| crystal | method | remark | result |
|---|---|---|---|
| 1L zirconium trisulfide supported on titanium diselenide | r²SCAN+rVV10 with HSE06 band edges | this method failed a lab check: a barrier's change between two contacts, against spectra | electron barrier 0.789 eV; hole barrier 1.24 eV |
| P21/c LaTaO4(100) on F-43m VFeSb(110) | r²SCAN+rVV10 with HSE06 band edges | - | valence offset (film less substrate) -3.65 eV; conduction offset (film less substrate) -0.0997 eV |
| amorphous Nb0.7Si0.3O2.35 on 4H-SiC | r2SCAN meta-GGA | a learned potential made the glass | insulator density 3.04 g/cm³; insulator's optical permittivity 3.16 |
| Fm-3m CoSi2(111) on Fm-3m CeO2(111) | r²SCAN+rVV10 | this method failed a lab check: work of separation | work of separation 2.83 J/m² |
| Fd-3m Ti2C(100) on Fd-3m LiZn(100) | r²SCAN+rVV10 | - | work of separation 2.54 J/m²; shortest distance across 2.01 Å; contact potential 0.509 eV |
| B3 beryllium telluride (110) deposited on rhombohedral aluminum fluoride (10-14) | r²SCAN+rVV10 | - | work of separation 0.745 J/m²; shortest distance across 1.57 Å; interface dipole -1.12 eV |
| monoclinic scandium tantalate (010) with a trigonal gallium arsenate (01-12) overlayer | r²SCAN+rVV10 with HSE06 band edges | - | valence offset (film less substrate) -0.124 eV; conduction offset (film less substrate) -0.607 eV |
| ReO3-type scandium fluoride (110) deposited on cubic barium stannate (100), lattice match 3 | r²SCAN+rVV10 | - | work of separation 0.883 J/m²; shortest distance across 2.02 Å; interface dipole 2.75 eV |
| tetragonal copper gallium diselenide (101) with a cubic lead sulfide (110) overlayer | r²SCAN+rVV10 with HSE06 band edges | - | valence offset (film less substrate) -0.0681 eV; conduction offset (film less substrate) -0.989 eV |
| body-centered cubic molybdenum(110) deposited on monoclinic beryllium diphosphide (11-1) | r²SCAN+rVV10 with HSE06 band edges | this method failed a lab check: a barrier's change between two metals on one substrate | electron barrier 0.767 eV; hole barrier 0.782 eV |
| hafnium oxide (001) (Pbca) deposited on pyroxene-type BiGaO3(100), lattice match 2 | r²SCAN+rVV10 | - | work of separation 2.25 J/m²; shortest distance across 2.06 Å; interface dipole 2.17 eV |
| silica(101) (P41212) deposited on hexagonal perovskite Ba5Ta4O15(0001) | r²SCAN+rVV10 | - | work of separation 0.391 J/m²; shortest distance across 2.51 Å; interface dipole 2.08 eV |